We ran ωB97M-V//ωB97X-D3(BJ) on gaseous TeCl(NMe2) (name: chloro(dimethylamido)tellurium) and found that its Te 5p component of the MO emptied upon vertical ionization is 85 %, its Cl 3p component of the MO emptied upon vertical ionization is 12 % and its rms radius of the orbital vacated by ionization without geometry relaxation is 1.8 Å. When gaseous Te(CF3)Cl (name: chloro(trifluoromethyl)tellurium) is calculated with ωB97M-V//ωB97X-D3(BJ), the Te 5p component of the MO emptied upon vertical ionization is 83 %, the Cl 3p component of the MO emptied upon vertical ionization is 14 % and the rms radius of the orbital vacated by ionization without geometry relaxation is 1.7 Å. When gaseous TeMe(SiH3) (name: methyl(silyl)tellurium) is calculated with ωB97M-V//ωB97X-D3(BJ), the Te 5p component of the MO emptied upon vertical ionization is 92 %, the H 1s component of the MO emptied upon vertical ionization is 7 % and the rms radius of the orbital vacated by ionization without geometry relaxation is 1.7 Å. When gaseous Te(NMe2) (name: (dimethylamido)tellurium) is calculated with ωB97M-V//ωB97X-D3(BJ) (remark: spin-contaminated), the Te 5p component of the MO emptied upon vertical ionization is 76 %, the N 2p component of the MO emptied upon vertical ionization is 19 % and the rms radius of the orbital vacated by ionization without geometry relaxation is 1.8 Å. We ran ωB97M-V//ωB97X-D3(BJ) on gaseous TeOF (name: fluorooxotellurium) and found that its Te 5p component of the MO emptied upon vertical ionization is 62 %, its O 2p component of the MO emptied upon vertical ionization is 31 %, its F 2p component of the MO emptied upon vertical ionization is 5 % and its rms radius of the orbital vacated by ionization without geometry relaxation is 1.6 Å. We ran ωB97M-V//ωB97X-D3(BJ) on gaseous Te(vinyl)2 (name: divinyltellurium) and found that its Te 5p component of the MO emptied upon vertical ionization is 80 %, its C 2p component of the MO emptied upon vertical ionization is 18 % and its rms radius of the orbital vacated by ionization without geometry relaxation is 1.9 Å. We ran ωB97M-V//ωB97X-D3(BJ) on gaseous Te(SiMe3) (name: (trimethylsilyl)tellurium) and found that its Te 5p component of the MO emptied upon vertical ionization is 94 % and its rms radius of the orbital vacated by ionization without geometry relaxation is 1.7 Å. We ran ωB97M-V//ωB97X-D3(BJ) on gaseous TeHMe (name: hydrido(methyl)tellurium) and found that its Te 5p component of the MO emptied upon vertical ionization is 97 % and its rms radius of the orbital vacated by ionization without geometry relaxation is 1.6 Å. When gaseous TeMe(NCO) (name: (isocyanato)(methyl)tellurium) is calculated with ωB97M-V//ωB97X-D3(BJ), the Te 5p component of the MO emptied upon vertical ionization is 83 %, the N 2p component of the MO emptied upon vertical ionization is 7 %, the O 2p component of the MO emptied upon vertical ionization is 5 % and the rms radius of the orbital vacated by ionization without geometry relaxation is 1.9 Å. When gaseous TeCl(NHMe) (name: chloro(methylamido)tellurium) is calculated with ωB97M-V//ωB97X-D3(BJ), the Te 5p component of the MO emptied upon vertical ionization is 84 %, the Cl 3p component of the MO emptied upon vertical ionization is 13 % and the rms radius of the orbital vacated by ionization without geometry relaxation is 1.7 Å. We ran ωB97M-V//ωB97X-D3(BJ) on gaseous TeI2 (name: tellurium diiodide) and found that its Te 5p component of the MO emptied upon vertical ionization is 68 %, its I 5p component of the MO emptied upon vertical ionization is 32 % and its rms radius of the orbital vacated by ionization without geometry relaxation is 2.1 Å. We ran ωB97M-V//ωB97X-D3(BJ) on gaseous Te(CF3)2 (name: bis(trifluoromethyl)tellurium) and found that its Te 5p component of the MO emptied upon vertical ionization is 93 % and its rms radius of the orbital vacated by ionization without geometry relaxation is 1.6 Å.